DFT results

formula & symmetry & case & theory & DOS within ~0.4 eV of EF [states/eV per atom] \\
\hline
MoP2 & Cmc21 & Ta substituting for Mo, 1 in 12 & HSE06 & 0.129 \\